First-principles data

Task: estimate the strained cells' stresses (r2SCAN+rVV10) result for ZnGeAsP [I212121].
Answer: input longitudinal modulus for the AMSET calculation 145 GPa